Simulation summary

Ag2 Au1 Cu5 (space group No. 65)
functional: EAM (force field)
remark: doubtful: it relaxed to a cell whose proportions differ from the given one's by over 8%
mixing enthalpy with respect to Cmmm Au3Cu5 and Cmmm Ag3Cu5: 4.466 meV/atom

Ag1 Au5 Cu10 (space group No. 71)
functional: PBEsol+D3(BJ)
remark: doubtful: it includes the strain energy of another functional's geometry
mixing enthalpy with respect to Cmmm Au3Cu5 and Cmmm Ag3Cu5: -25.76 meV/atom